crystal	symmetry	case	method	remark	result
CH3C(CH2)NC(ads) on Ni(111)	-	-	r2SCAN+rVV10//rev-vdW-DF2	the same calculation in rev-vdW-DF2 missed its lab check	E_form (ref. CH4(g), NH3(g), H2(g)) 4.84 eV
bare Mo(110) surface	-	surface Mo atom (bonded to 10 Mo, and to I of the adsorbate; level with the adsorbate-free surface's top heavy atom; one of 3 alike) beside reacted EtI (split into C2H5 (on Mo) and I (on Mo)), adsorbed at a surface density of 0.89 × 10¹⁴ per cm²	r2SCAN ΔSCF on r2SCAN+rVV10 geometries	its lab check passed, but had no case like this; other products may be lower	Mo 3d5/2 binding energy (referenced to the Fermi level, calibrated to one measured line) 227.67 eV; XPS chemical shift of Mo 3d5/2 from the substrate component -0.23 eV; ΔBE_initial(Mo 3d5/2) vs. substrate peak -0.08 eV; core-hole screening contribution to the Mo 3d5/2 BE shift relative to the substrate signal -0.15 eV
diamond cubic Si	Fd-3m	interstitial Hf, charge +2, spin 1, about C3v symmetry, nucleus: Si with 4 Si at 2.34 to 2.45 Å and 1 Hf at 2.85 Å, 2.85 Å from the atom with the most spin, mean of 3 alike	r2SCAN on HSE06 geometries	the ground state is unsure; the isotropic part lacks core polarization	Fermi-contact hyperfine coupling a for silicon-29 -8.31 MHz; ²⁹Si dipolar hyperfine coupling T (A∥ = a_iso + 2T) -6.63 MHz
amorphous In-Ga-Zn oxide (In:Ga:Zn = 2:3:1)	-	O atom (neighbours Ga at 1.84 Å (which has 4 O), Ga at 1.86 Å (5 O), Zn at 1.92 Å (5 O)), defect-free, quenched sample 2	LAK ΔSCF on r2SCAN geometries	not checked against measurements; a learned potential made the glass	O 1s core-level binding energy shift relative to the O average in the defect-free film -0.11 eV
β-Si3N4(0001) with NH2 at 6.0 × 10¹⁴ cm⁻² and NH at 6.0 × 10¹⁴ cm⁻²	-	reaction N-H* + SiH3(NiPr2) → N-SiH2(NiPr2)* + H2 (first ligand exchange), A_cell = 1.50 nm²	transition-state theory on HSE06-D3(BJ)//r2SCAN+rVV10 with a CCSD(T) cluster correction	r2SCAN+rVV10 missed its lab check on barriers; a higher saddle may lie on the way	base-10 log of the elementary-step rate constant, in s⁻¹, from the adsorbed initial state at 100 °C -7.9; base-10 log of the elementary-step rate constant, in s⁻¹, from the adsorbed initial state at 200 °C -3.7; base-10 log of the elementary-step rate constant, in s⁻¹, from the adsorbed initial state at 300 °C -1.0; base-10 log of the elementary-step rate constant, in s⁻¹, from the adsorbed initial state at 400 °C 0.9
quartz (SiO2)	P3221	defect pair of a F substitutional on O and an Al substitutional on Si, charge -1, spin 1/2, about C1 symmetry, nucleus: O with 2 Si at 1.61 to 1.65 Å, 1.65 Å from the atom with the most spin	r2SCAN on HSE06 geometries	this charge is never the stable one	¹⁷O quadrupole coupling constant -4.25 MHz; Voronoi spin population of the atom 0.108 electrons
a (001) superlattice of rutile TiO2 and HfO2	-	3 and 1 cation planes in turn, stress-free, space group Imma, the ideal rutile cell's axes a ≤ b, single domain at 0 K and fixed strain	DFT (PBEsol)	the same calculation in r2SCAN+rVV10 missed its lab check; undoped rutile TiO2 comes out much too soft	smallest eigenvalue of the static dielectric tensor 34.7; intermediate principal static dielectric constant 103; largest principal component of the total (electronic + ionic) static dielectric tensor 314
baddeleyite (ZrO2)	-	Ar in an interstitial position	r2SCAN meta-GGA	-	closest argon–oxygen distance, charge state -1 2.41 Å
amorphous In-Ga-O with In:Ga = 1:1	-	O atom (bonded to 2 In and 1 Ga; 2.99 Å from the defect) at interstitial H (charge -1; as H on metal; nearest metals Ga at 1.7 Å, In at 2.0 Å, In at 2.7 Å, Ga at 3.0 Å and In at 3.6 Å)	r2SCAN meta-GGA	such values missed their lab check; a learned potential made the glass; usually not the lowest form at this charge; the sign means little, as η is near 1	nuclear quadrupole coupling constant C_Q of ¹⁷O -4.86 MHz; electric field gradient asymmetry parameter 0.94
Zn/Hf co-substituted wurtzite AlN with cation-site fractions of 16.7% Zn and 16.7% Hf	-	(0001) film, ε_xx = ε_yy = +2%, single SQS cell (Al32Zn8Hf8N48)	DFT (PBEsol)	not checked against measurements	a-axis length 3.283 Å; cell parameter c 4.946 Å
gaseous TaCl(OMe)	-	name: chloro(methoxo)tantalum	binary-encounter-Bethe (BEB) theory on Hartree-Fock orbitals with an ωB97M-V threshold	not checked against measurements; Hartree-Fock's electronic state may differ from DFT's; a ground state's spin is unsure; spin-contaminated	maximum total electron-impact ionization cross section 12.4 Å²; electron energy at the ionization cross section maximum 72 eV
OH-terminated amorphous Al2O3 (7.2 OH nm⁻²)	-	reaction [C2H3O2]* + Mo(MeCp)(CO)2(NO) → [C2H3O2]Mo(MeCp)(CO)(NO)* + CO (Mo(MeCp)(CO)2(NO) = dicarbonyl(methylcyclopentadienyl)(nitrosyl)molybdenum) at a full inhibitor layer of acetic acid (bound by AcOH + OH* → C2H3O2* + H2O; 5.4 per nm²), in-plane cell area 1.11 nm²	r2SCAN+rVV10	not checked against measurements; one patch of a glass that a learned potential made; the reference layer relaxed to a lower form; the slab has a lower form	reaction energy before product desorption, relative to the separated reactants 0.66 eV; reaction energy from the separated reactants to the separated products 0.80 eV